DFT results

Compound, Space group, Theory, Result
Na2SrBi2O5, P1, r2SCAN+rVV10, density 6.44 g/cm³; cohesive energy 4.18 eV/atom
CrFeLa2SrO7, No. 102, r2SCAN+U, density 6.25 g/cm³